Computed values

r2SCAN+rVV10 run on AlZr3Ge2Te3 [Pmm2] finished: heat of formation = -0.88 eV/atom
r2SCAN+rVV10 run on Tl3AgI4 [Pmmn, #59] finished: heat of formation = -0.60 eV/atom